CH3C(CH)C(CH2)CH3 adsorbed on Al/Ru-terminated RuAl(110) was studied in rev-vdW-DF2, where its nearest-neighbour C_ads–Ru_surf distance equals 2.10 Å, its nearest-neighbour C_ads–Al_surf distance equals 2.21 Å and its longest intra-adsorbate C-C bond length equals 1.51 Å.